* (110)-oriented zinc-blende aluminum monophosphide surface (space group F-43m, cubic), 5.8 Å thick layer: HSE06@PBE CBM depth below vacuum 4.9 eV